DFT results

r²SCAN+U gives CuCo2(PO4)2 (space group P-1) an average QTAIM charge of Cu of 1.26 e, an average QTAIM charge of Co of 1.48 e, an average QTAIM charge of P of 3.87 e and an average QTAIM charge of O of -1.50 e.
r²SCAN+U gives K<sub>3</sub>MoF<sub>8</sub> (space group C2/c) an average QTAIM charge of K of 0.91 e, an average QTAIM charge of Mo of 2.98 e and an average QTAIM charge of F of -0.71 e.
DFT-r2SCAN gives Sr<sub>2</sub>NiCuSn<sub>4</sub> (space group Amm2) an average QTAIM charge of Sr of 1.38 e, an average QTAIM charge of Ni of -0.59 e, an average QTAIM charge of Cu of -0.47 e and an average QTAIM charge of Sn of -0.43 e.
DFT-r2SCAN gives Y2CuGe6 (space group Amm2) an average QTAIM charge of Y of 1.64 e, an average QTAIM charge of Cu of -0.40 e and an average QTAIM charge of Ge of -0.48 e.
DFT-r2SCAN gives Y<sub>6</sub>Pd<sub>2</sub>Al (space group Immm) an average QTAIM charge of Y of 1.15 e, an average QTAIM charge of Pd of -2.25 e and an average QTAIM charge of Al of -2.37 e.
DFT-r2SCAN gives La<sub>2</sub>O<sub>2</sub>(CN<sub>2</sub>) (space group P6<sub>3</sub>/mmc) an average QTAIM charge of La of 2.14 e, an average QTAIM charge of C of 1.71 e, an average QTAIM charge of O of -1.36 e and an average QTAIM charge of N of -1.63 e.
r²SCAN+rVV10 predicts that KTl<sub>2</sub>Sb (space group Cmcm) has an average QTAIM charge of K of 0.77 e, an average QTAIM charge of Tl of -0.01 e and an average QTAIM charge of Sb of -0.74 e.
DFT-r2SCAN gives SmCo2In (space group Pmma, No. 51) an average QTAIM charge of Sm of 1.36 e, an average QTAIM charge of Co of -0.37 e and an average QTAIM charge of In of -0.62 e.
DFT-r2SCAN gives CsC<sub>4</sub>O<sub>3</sub>N<sub>2</sub>H<sub>4</sub>I (space group P-1) an average QTAIM charge of Cs of 0.90 e, an average QTAIM charge of C of 1.25 e, an average QTAIM charge of O of -1.24 e, an average QTAIM charge of N of -1.34 e, an average QTAIM charge of H of 0.32 e and an average QTAIM charge of I of -0.76 e.
DFT-r2SCAN gives ScCoPt<sub>2</sub> (space group P4/mmm) an average QTAIM charge of Sc of 1.66 e, an average QTAIM charge of Co of 0.27 e and an average QTAIM charge of Pt of -0.97 e.
r²SCAN+rVV10 predicts that C<sub>17</sub>H<sub>18</sub>N<sub>2</sub>O (space group P2<sub>1</sub>) has an average QTAIM charge of C of 0.10 e, an average QTAIM charge of H of 0.07 e, an average QTAIM charge of O of -1.26 e and an average QTAIM charge of N of -0.80 e.
r²SCAN+rVV10 predicts that C<sub>12</sub>H<sub>7</sub>LaN<sub>2</sub>O<sub>7</sub> (space group Cc) has an average QTAIM charge of La of 2.30 e, an average QTAIM charge of C of 0.58 e, an average QTAIM charge of O of -1.27 e, an average QTAIM charge of N of -1.33 e and an average QTAIM charge of H of 0.34 e.
r²SCAN+rVV10 predicts that C4H7LiO2 (space group P21/c) has an average QTAIM charge of Li of 0.90 e, an average QTAIM charge of H of 0.01 e, an average QTAIM charge of C of 0.43 e and an average QTAIM charge of O of -1.36 e.
DFT-r2SCAN gives V<sub>12</sub>Sn<sub>3</sub>Sb (space group Pmmm) an average QTAIM charge of V of 0.43 e, an average QTAIM charge of Sn of -1.25 e and an average QTAIM charge of Sb of -1.38 e.
DFT-r2SCAN gives Ag<sub>5</sub>Mg<sub>3</sub>F<sub>12</sub> (space group P-62m) an average QTAIM charge of Ag of 0.89 e, an average QTAIM charge of Mg of 1.79 e and an average QTAIM charge of F of -0.82 e.
DFT-r2SCAN gives K2NaPbF6 (space group P21/c) an average QTAIM charge of K of 0.90 e, an average QTAIM charge of Na of 0.90 e, an average QTAIM charge of Pb of 1.95 e and an average QTAIM charge of F of -0.78 e.
r²SCAN+rVV10 predicts that C<sub>19</sub>H<sub>14</sub>N<sub>2</sub>O<sub>2</sub> (space group P-1) has an average QTAIM charge of C of 0.19 e, an average QTAIM charge of H of 0.08 e, an average QTAIM charge of O of -1.21 e and an average QTAIM charge of N of -1.19 e.
DFT-r2SCAN predicts that SrMg<sub>11</sub>Rh (space group C2/m) has an average QTAIM charge of Sr of 1.27 e and an average QTAIM charge of Rh of -6.51 e.
DFT-r2SCAN gives Sr<sub>2</sub>PdAl<sub>6</sub> (space group P-3m1) an average QTAIM charge of Sr of 1.26 e, an average QTAIM charge of Pd of -2.14 e and an average QTAIM charge of Al of -0.06 e.
r²SCAN+rVV10 gives C<sub>22</sub>H<sub>17</sub>As (space group P2<sub>1</sub>) an average QTAIM charge of C of -0.08 e, an average QTAIM charge of H of 0.05 e and an average QTAIM charge of As of 0.92 e.
r²SCAN+rVV10 predicts that Gd<sub>2</sub>AlSiI<sub>2</sub> (space group P3m1) has an average QTAIM charge of Gd of 1.52 e, an average QTAIM charge of Al of 0.91 e, an average QTAIM charge of Si of -2.60 e and an average QTAIM charge of I of -0.68 e.
DFT-r2SCAN predicts that La<sub>2</sub>Co<sub>3</sub>Ru (space group Cm) has an average QTAIM charge of La of 1.12 e, an average QTAIM charge of Co of -0.42 e and an average QTAIM charge of Ru of -0.98 e.
DFT-r2SCAN predicts that Ca3GaAlSi2 (space group Imm2) has an average QTAIM charge of Ca of 1.37 e, an average QTAIM charge of Ga of -1.18 e, an average QTAIM charge of Al of 0.99 e and an average QTAIM charge of Si of -1.96 e.
DFT-r2SCAN predicts that Mg<sub>4</sub>In<sub>2</sub>Ga<sub>5</sub> (space group P2/m) has an average QTAIM charge of Mg of 1.53 e, an average QTAIM charge of In of -0.47 e and an average QTAIM charge of Ga of -1.04 e.